Formula	Symmetry	Method	Modulus of rigidity [GPa]	Young's modulus E [GPa]
Pb2HgO2I2	C2/m	r2SCAN+rVV10	16	41
CdAl₄Sb₄S	R3m	r2SCAN	29	75